First-principles data

[AMSET without the carriers' screening of phonons (r2SCAN's bands fitted to HSE06's, with spin-orbit coupling)] HgZnSnTe4 [I-4], temperature: 600, bands: hse06, carriers: electrons, doping: 19: electron mobility at 600 K (AMSET) = 39 cm²/(V s), electron drift mobility along the second-best axis at T = 600 K from AMSET = 48 cm²/(V s), POP share of the total electron scattering rate at 600 K (pure crystal) = 96 %, electron POP scattering rate at 600 K (undoped crystal) = 98.2 per ps, electron mobility at n = 10¹⁹ cm⁻³ and 600 K (AMSET) = 33 cm²/(V s), n-type electrical conductivity from AMSET at a carrier density of 10¹⁹ cm⁻³ and T = 600 K = 53 S/cm
[PBE0] BaSr7Ac8Ga8Ti8O48 [F-43m]: formation energy per atom = -3.1 eV/atom
[HSE06] Sr2HfTe4 [Pbam]: theoretical smallest valence-to-conduction band separation at the same k-point = 1.01 eV
[r2SCAN+U] double perovskite Bi2NiMnO6 [P2_1/c]: V/N = 12 Å3/atom